Simulation summary

ZrMoO5 (Pm), -2% biaxial strain in the (010) plane; DFT-PBEsol; directional harmonic mean hole mass ⟨1/m_h*⟩⁻¹ 1.895 mₑ; E_strain 12.79 meV/atom; ⟨σ_∥⟩ (tension positive) -7.512 GPa
ordered Ge₀.₂₅Si₀.₇₅O₂ (C2/m, monoclinic); RPBE+D3; directional harmonic mean hole mass ⟨1/m_h*⟩⁻¹ 1.287 mₑ
SnZrSi2O8 (P3m1); DFT-PBE; directional harmonic mean hole mass ⟨1/m_h*⟩⁻¹ 2.170 mₑ
ordered NaBr₀.₇₅Cl₀.₂₅ (Pm3̄m, cubic); GLLB-SC; directional harmonic mean hole mass ⟨1/m_h*⟩⁻¹ 1.284 mₑ
As₂B₅P₃ (R3m, rhombohedral); DFT (LDA); directional harmonic mean hole mass ⟨1/m_h*⟩⁻¹ 0.278 mₑ
W4S5Se3 (Cm), -0.5% uniaxial strain along [001]; PBE+D3(BJ); directional harmonic mean hole mass ⟨1/m_h*⟩⁻¹ 0.710 mₑ; E_strain 0.348 meV/atom; stress along the uniaxial loading direction (positive for tension) -1.127 GPa
LaO₄Ta (P2/c, monoclinic), +1% strain applied along the [001] axis; r2SCAN+rVV10; directional harmonic mean hole mass ⟨1/m_h*⟩⁻¹ 1.930 mₑ; E_strain 0.794 meV/atom; stress along the uniaxial loading direction (positive for tension) 1.883 GPa
AsScSe₂Te (R3m, rhombohedral); PBE+D3(BJ) (remark: doubtful: the gap is so narrow that the bands may be inverted); directional harmonic mean hole mass ⟨1/m_h*⟩⁻¹ 0.130 mₑ
MgO₃Sn₂, sheet, uniaxial Δa/a_0 = +4%, with a the shortest lattice vector; DFT-PBE (remark: doubtful); directional harmonic mean hole mass ⟨1/m_h*⟩⁻¹ 6.201 mₑ
ordered YTa₀.₅Nb₀.₅O₄ (C2, monoclinic), +2.4% biaxial strain parallel to (010), zero out-of-plane strain; DFT-PBE (remark: doubtful); directional harmonic mean hole mass ⟨1/m_h*⟩⁻¹ 1.778 mₑ
BiLiO₆Zr₂ (P4/mmm, tetragonal); DFT-PBE (remark: doubtful); directional harmonic mean hole mass ⟨1/m_h*⟩⁻¹ 1.690 mₑ
O₂Ti-II (Pbcn, orthorhombic); DFT-PBE; directional harmonic mean hole mass ⟨1/m_h*⟩⁻¹ 1.539 mₑ [experiment: O2Ti (anatase, I41/amd): hole mass 0.8 m_e]
CdLi₂SiTe₄ (I4̄, tetragonal), shear strain of +2.25% between the [100] and [001] directions; DFT-PBE; directional harmonic mean hole mass ⟨1/m_h*⟩⁻¹ 0.432 mₑ; E_strain 0.782 meV/atom; stress in shear 0.350 GPa
CuAgBrI (R3m); DFT-PBE; directional harmonic mean hole mass ⟨1/m_h*⟩⁻¹ 0.483 mₑ
ordered AlAs₀.₅Sb₀.₅ (P3m1, trigonal); DFT-r2SCAN; directional harmonic mean hole mass ⟨1/m_h*⟩⁻¹ 0.262 mₑ
ordered Cd₀.₅Zn₀.₅Al₂O₄ (F4̄3m, cubic), external pressure of 20 GPa; mBJ; directional harmonic mean hole mass ⟨1/m_h*⟩⁻¹ 1.138 mₑ